- Ge1 Nb9 Pt4 in I4/mcm, #140: r2SCAN volume 17 Å³ per atom
- CsK2AgO2 in I4/mmm: r²SCAN with spin–orbit coupling E_g (r2SCAN+SOC) 1.90 eV